When Zn-Si co-doped h-BN-like GaN (16.7% Zn, 16.7% Si of cation sites), constrained to be planar (clamped to the wurtzite phase's (0001) plane at 0% biaxial strain, one quasi-random Ga32Zn8Si8N48 cell) is calculated with HSE06 on r²SCAN+rVV10 geometries (remark: not checked against measurements), the ΔE relative to the wurtzite film is 564.1 meV per formula unit.